Computed values

At the HSE06 level, Sm2(CN2)3 in C2/m (remark: 4f levels left out) shows a calculated min. direct gap of 3.72 eV and a calculated band-gap energy (incl. SOC) of 3.57 eV.

At the r2SCAN level, HfCu4Al8 in I4/mmm shows an enthalpy of formation of -0.3 eV atom⁻¹.

According to r²SCAN+U, monoclinic Y2MoO6 has an incompressibility of 127 GPa.

According to r²SCAN+rVV10, Ba2Ge2Se5 in Pnma has a volume per atom of 29 A^3/atom.

According to r2SCAN, As2Te2S in R-3m has an enthalpy of formation of 0.0 eV atom⁻¹.

At the r2SCAN level, InTe3 in P1 shows a density ρ of 5.23 g cm⁻³, a formation energy with respect to competing phases of 33 meV per atom and a crystal binding energy relative to isolated atoms of 2.55 eV atom⁻¹.

According to r2SCAN, La3SnN2 in Pmmn has an enthalpy of formation of -1.3 eV atom⁻¹.

According to r2SCAN, LaCuSb2 in P4/nmm has an incompressibility of 70 GPa.

According to the study of a defect (r²SCAN, against HSE06's band edges), the Cu interstitial in Ca2Bi2O5 in P-1 has a defect formation energy for a midgap Fermi level, minimized over the allowed atomic chemical potentials of 1.01 eV and an interstitial E_f at E_F = E_g/2 (elemental chemical potential) of 1.01 eV.

At the r2SCAN level, YHf2N3(10-12) surface in P-3m1 shows a work function of 1.8 eV.

At the r2SCAN level, Ru4Ir3(0001) surface in R-3m (remark: on the Ru side of (0001), next to Ru) shows a r2SCAN H2O(g) dissociative chemisorption barrier of 0.34 eV, a r2SCAN H2O* dissociation barrier of 0.83 eV, a r²SCAN transition state energy for dissociative chemisorption of H2O of 0.341 eV and a r²SCAN co-adsorption energy of adjacent H2O fragments of -0.83 eV.

According to r²SCAN+rVV10, Li4Rh8SbTe3 in Pm-3m has a density ρ of 9.68 g cm⁻³, a formation energy with respect to competing phases of 128 meV per atom, a crystal binding energy relative to isolated atoms of 4.40 eV atom⁻¹ and an electronic DOS g(E_F) of 0.47 per eV per atom.

At the r2SCAN level, the (001) surface of Li3Ag2 in P4/mmm shows a r²SCAN adsorption energy of H of -0.77 eV, a r²SCAN adsorption energy of S of -3.53 eV and an E_ads(H) − E_ads(S) (r2SCAN) of 2.76 eV.

At the the study of a defect (r²SCAN, against HSE06's band edges) level, vanadium on the Th site in Th2Se5 in Pbcn shows a defect formation energy for a midgap Fermi level, minimized over the allowed atomic chemical potentials of 1.39 eV.

At the r2SCAN level, Hf6OsBi2 in P-62m shows a density ρ of 14.13 g cm⁻³, a formation energy with respect to competing phases of 9 meV per atom, a crystal binding energy relative to isolated atoms of 5.95 eV atom⁻¹ and an electronic DOS g(E_F) of 0.58 per eV per atom.

At the r2SCAN level, Ba8SrAu4ZrO16 in P1 shows a net magnetization of 0.0 μ_B/atom.

At the derived from r²SCAN, and from the RPA on the lowest face (on RPBE's orbitals, with r²SCAN's relaxation) level, cubic ZnS shows a K_Ic (Griffith, RPA) of 0.337 MPa √m.

At the r2SCAN level, Zr7Ta9C16 in P-1 shows a volume per atom of 12 A^3/atom.

According to r2SCAN, β-ZrSi(010) surface has a work function of 4.5 eV.

According to PBEsol, Ce3NpO8 in R-3m has a density ρ of 8.36 g cm⁻³, a formation energy with respect to competing phases of 0 meV per atom and an electronic DOS g(E_F) of 1.02 per eV per atom.

At the r2SCAN level, YSc15Ta16O64 in C2 shows a volume per atom of 12 A^3/atom.

At the PBEsol level, Hf15OsGe16 in Cm shows a density ρ of 11.83 g cm⁻³, a formation energy with respect to competing phases of 84 meV per atom and an electronic DOS g(E_F) of 0.37 per eV per atom.

According to G0W0 with the Wannier-Mott model (from r²SCAN), Mg3TeSe2 in Cc (remark: with the binding by the Wannier-Mott model) has a calculated optical bandgap at the G0W0/BSE level of 4.03 eV and a lowest direct exciton energy (G0W0+BSE) of 4.04 eV.

At the r²SCAN with independent particles and HSE06's gap level, CsSrP in P4/nmm (gap: HSE06, wavelength: 589, thickness: 500) shows a variation of the optical absorption onset with polarisation of 0.44 eV, an absorption coefficient at 589 nm of 0.74 per μm, a theoretical maximum solar cell efficiency for a film 500 nm thick of 16.5 % and an ion-clamped dielectric constant within the independent-particle approximation (IPA) of 5.54.

At the r2SCAN level, Zr3N(10-12) surface in P63/mmc shows a work function of 3.7 eV.

According to r2SCAN, Y2Ge in P-62m has a max. atomic moment of 0.49 μB, a μ_0M of 0.30 T, an absolute value of the spin polarization at E_F of 80 % and an energy gain of the FM state over the most stable alternative spin configuration of 36 meV per magnetic atom.

According to r²SCAN+rVV10, a neutral Ag vacancy in AgCdInS3 in Cm has a change in net magnetic moment per vacancy of 0.00 μB.

According to r2SCAN, FeCo6Al5 in P-3m1 has an rms Fermi velocity of 3.29 10⁵ m/s, a plasma frequency along the a axis of 3.65 eV, an intraband plasma frequency for b-axis polarisation of 3.65 eV and an intraband plasma frequency for c-axis polarisation of 0.40 eV.

According to B3LYP, AgCu7P8N16 in I-4 has a net magnetization of 0.0 μ_B/atom.

At the r2SCAN level, LiMgAg3 in P21/m shows an enthalpy of formation of -0.2 eV atom⁻¹.

At the r2SCAN level, CaCe2P3 in P-3m1 (remark: the magnetic order is undecided) shows a max. atomic moment of 0.55 μB, a μ_0M of 0.08 T, an absolute value of the spin polarization at E_F of 100 % and an energy gain of the FM state over the most stable alternative spin configuration of 0.0 meV per magnetic atom.

At the r2SCAN level, Ti2Zn2Al in Cmmm shows a modulus of rigidity of 73 GPa and a Young's modulus E of 182 GPa.